Experiment gives BeO (P63mc) an electron affinity of 1.5 eV. r2SCAN predicts that the (10-10) surface of wurtzite BeO [P63mc] (18.7 Å film) has an E_vac − E_CBM of 0.92 eV.

PBE predicts that an atomically thin sheet of GaSe (gallium monoselenide) (biaxial strain ε_∥ = +2%) has an E_vac − E_CBM of 4.07 eV.

optB88-vdW predicts that the (100) beta-NaFeO2-type zinc germanium dinitride surface (d_slab = 13.8 Å) has an E_vac − E_CBM of 4.76 eV.

PBEsol+D3(BJ) predicts that an atomically thin sheet of InS (indium(II) sulfide) [C2/m] (1L) has an E_vac − E_CBM of 3.75 eV.

LDA predicts that an atomically thin sheet of SbGaSe2Te [R3m] (1L) (remark: doubtful) has an E_vac − E_CBM of 4.63 eV.

PBE predicts that the (11-20) InGaAlP3 surface [P3m1] (d_slab = 8.0 Å) has an E_vac − E_CBM of 4.05 eV.

PBEsol predicts that the (11-20) surface of InAlAsSb [P3m1] (6.4 Å film) has an E_vac − E_CBM of 4.60 eV.

LDA predicts that an atomically thin sheet of α-plumbous oxide [P4/nmm] (2-layer-thick film) has an E_vac − E_CBM of 2.75 eV.

r2SCAN predicts that the (010) surface of Al3NPSb [Cm] (3.6 Å film) has an E_vac − E_CBM of 3.63 eV.

r2SCAN predicts that an atomically thin sheet of Sn2GeSe6 has an E_vac − E_CBM of 5.54 eV.

PBE+D3(BJ) predicts that an atomically thin sheet of InGaSe2 [P63mc] (2-layer-thick film) (remark: doubtful) has an E_vac − E_CBM of 4.34 eV.

HSE06 gives the (11-20) surface of InGaSb2 [P3m1] (6.7 Å film) an E_vac − E_CBM of 4.24 eV.

PBE+D3 gives the (11-20) Cs3HBr2 surface [P-6m2] (d_slab = 9.8 Å) an E_vac − E_CBM of 0.53 eV.

PBE predicts that the (11-20) β-copper monochloride surface (d_slab = 7.7 Å) has an E_vac − E_CBM of 3.69 eV.

PBEsol gives the (010) surface of GaAl3N4 [Cm] (4.7 Å film) an E_vac − E_CBM of 3.65 eV.

PBEsol gives the (110) surface of rock-salt RbBr [Fm-3m] (9.7 Å film) an E_vac − E_CBM of 1.69 eV.

LDA gives the (100) InGa2As3 surface [Imm2] (d_slab = 8.1 Å) an E_vac − E_CBM of 4.19 eV.

PBEsol predicts that the (11-20) ZrSiC2 surface [P63mc] (d_slab = 8.2 Å) has an E_vac − E_CBM of 2.81 eV.

PBE predicts that the (010) surface of Sr2HfO4 [Pbam] (15.5 Å film) has an E_vac − E_CBM of 1.44 eV.

PBE+D3 gives the (11-20) surface of InAlO3 [R3c] (10.4 Å film) an E_vac − E_CBM of 4.83 eV.

HSE06@PBE predicts that the (11-20) surface of ZnSiN2 [R3m] (9.2 Å film) has an E_vac − E_CBM of 3.81 eV.

HSE06@PBE predicts that the (110) tetragonal silicon(IV) sulfide surface (d_slab = 10.0 Å) has an E_vac − E_CBM of 3.94 eV.

As measured, SiO2 (amorphous) has an electron affinity of 0.9 eV (300 K, approximate). PBE+rVV10L gives the (001) surface of α-cristobalite SiO2 [P43212] (5.3 Å film) an E_vac − E_CBM of 4.66 eV.

LDA gives the (010) surface of Cd2ZnSeTe2 [Imm2] (4.4 Å film) an E_vac − E_CBM of 4.05 eV.